Computed values

[PET-OMat-S (machine-learned potential)] Cd2SnGeAs4 [Ama2]: polycrystalline shear wave velocity = 1.859 km/s, Debye temperature from elastic wave velocities = 203.3 K
[PBEsol] Sc3CoMn2 [P4/mmm]: crystal density = 5.381 g/cc, ⟨d_NN⟩ = 2.708 Å, unit-cell parameter a = 3.086 Å, unit-cell parameter c = 9.841 Å, average of the 8 shortest interatomic distances from the Mn site = 2.762 Å
[LDA] AgSb [Cmcm]: volume per atom = 21.5 Å³ per atom
[MACE-MPA-0 (machine-learned potential)] TaCu2 [Fd-3m]: bulk modulus = 164 GPa
[r²SCAN] MgVO3 [Cmcm]: m_e* = 2.34 m0
[HSE06] GeBi2Se2Te2 [R-3m], P = 2 GPa: average DOS within approximately ±0.2 eV of the Fermi level = 0.398 states/eV per atom
[PBEsol] Co2Cu7 [P-31m]: average DOS within approximately ±0.2 eV of the Fermi level = 0.552 states/eV per atom, spin polarisation near the Fermi level = -36.02 %, VRH shear modulus G = 70.62 GPa, Young's modulus E in the Hill approximation = 187.6 GPa, elastic constant C11 = 312.7 GPa, elastic constant C12 = 137.5 GPa
[PBEsol] AgPtB [P-3m1], under uniaxial strain of -1% in the [11-20] direction: computed band-gap energy = 0.00 eV
[PBEsol] Ru3Al2Si [Cmmm], (100)-plane biaxial strain: +1.5%: volume per atom = 13.1 Å³ per atom
[TPSS] CsOsF6 [R-3m], +1% uniaxial strain along [1-100], other dimensions held: computed band-gap energy = 1.84 eV
[GAM] FeGa [Pm-3m]: E_form = -0.21 eV/atom
[LDA] Ca2Pd3Ga [R-3m]: volume per atom = 17.7 Å³ per atom
[PBEsol] Ce2NOCl [P2/m]: crystal density = 6.164 g/cc, ⟨d_NN⟩ = 2.449 Å
[PBEsol] Ag3Cd [Pm-3m]: average DOS within approximately ±0.2 eV of the Fermi level = 0.266 states/eV per atom, average Fermi velocity = 12.79 10⁵ m/s, VRH shear modulus G = 31.55 GPa, Young's modulus E in the Hill approximation = 86.20 GPa, elastic constant C11 = 128.9 GPa, elastic constant C12 = 96.65 GPa
[HSE06] ScAl2Ga2N5 [I-4m2], (001) in-plane biaxial strain of +1%, no out-of-plane cell relaxation: computed band-gap energy = 3.71 eV
[N12] Bi2PS [R-3m], lattice parameters set to Bi2AsS values: average Fermi velocity = 8.177 10⁵ m/s
[PBEsol] VCrMnGe [F-43m] (remark: doubtful): E_form = -0.23 eV/atom
[LDA] indium beta-alumina (InAl11O17), (10-10)-plane biaxial strain: +1%: computed band-gap energy = 3.75 eV
[PBEsol] Cu3Ni3Sn2 [Pm], (010) in-plane biaxial strain of +2.4%, no out-of-plane cell relaxation: average DOS within approximately ±0.2 eV of the Fermi level = 0.522 states/eV per atom, E_strained − E_unstrained = 14.85 meV atom⁻¹, mean in-plane stress σ_∥ (positive = tensile) = 7.281 GPa
[PBEsol] Zr3Bi2Sb [Cmcm], under uniaxial strain of -3% in the [010] direction (remark: doubtful): E_strained − E_unstrained = 12.43 meV atom⁻¹
[r²SCAN] strontium aluminum niobate (Sr2AlNbO6) [Fm-3m], (111)-plane biaxial strain: +0.75% (remark: doubtful): hole effective mass m_h* harmonically averaged over directions = 1.177 m0
[SevenNet-l3i5 (machine-learned potential)] Pt5Cu [P-62m]: lowest q = 0 optical phonon frequency ν_opt (minus sign if imaginary) = 52.18 cm-1
[HSE06] Fr2NaLiSe2 [P-4m2], lattice parameters set to Fr2NaLiTe2 values: computed smallest direct gap = 2.223 eV
[HSE06] CdAl4P4Se [R3m]: unit-cell parameter a = 3.920 Å, unit-cell parameter c = 49.11 Å, crystal density = 3.227 g/cc, ⟨d_NN⟩ = 2.394 Å